Simulation summary

| compound | symmetry | theory | volume [Å³/atom] |
|---|---|---|---|
| GaSbSe2Te | R3m | LDA | 24.7 |